First-principles data

## IrPt3B8 (Fmm2)
PET-OMAD-S (machine-learned potential) results
remark: doubtful: the cell and its end members may not have kept one structure
energy of mixing from IrB2 and PtB2 in the Pmmn structure: 8.707 meV/atom